DFT results

When trigonal MoN2W (space group No. 164) is calculated with PW91, the density of states within about 0.4 eV of the Fermi energy is 0.460 states/eV per atom.